| compound | case | functional | remark | energy of substitution [eV] |
|---|---|---|---|---|
| wurtzite-derived N₃PZn₂ | phosphorus-site tin (SnP), 1 out of 6 | r²SCAN | doubtful | 4.97 |